Simulation summary

* Co1 Fe1 (space group Pm3̄m): GGA-PBE (remark: doubtful) density of states within about 0.4 eV of the Fermi level 0.697 states/eV per atom, spin polarisation near the Fermi level -54.78 %
* B2 ruthenium monosilicide, Ru-site Pd, dopant: Pd, 12.5%: rSCAN density of states within about 0.4 eV of the Fermi level 0.351 states/eV per atom
* Nb1 S2 Sn1 (space group P6₃/mmc): GGA-PBE (remark: doubtful) density of states within about 0.4 eV of the Fermi level 0.319 states/eV per atom
* diplatinum silicide (Pt₂Si) (space group P31m), Si-site Sb (9-fold site), on 1 of 9 sublattice sites: PET-OMAD-S (machine-learned potential) substitution energy 2.2 eV
* NiSb2 (space group Pnnm), (010) surface, 6.4 Å film: GGA-PBE mean distance to the nearest neighbour 2.517 Å, distance between the film's outermost nuclei 4.799 Å, shortest distance between two atoms 2.508 Å
* RuVO4 (space group Cmmm), (010) surface, 13.1 Å film: DFT-LDA work function 6.5 eV
* Pb2 S1 Se1 (space group R3̄m): GGA-PBEsol lattice constant a 4.240 Å, lattice constant c 20.77 Å, density 8.095 g/cm³, mean distance to the nearest neighbour 2.979 Å, shortest distance between two atoms 2.959 Å
* (110)-oriented zinc blende silicon carbide surface, 15.5 Å thick hydrogen-passivated film: DFT-LDA theoretical smallest direct gap 1.656 eV [observed: bulk SiC (3C, F-43m): smallest direct gap = 5.8 eV (X5v-X1c critical point transition, assigned with band calculation, reflectivity)]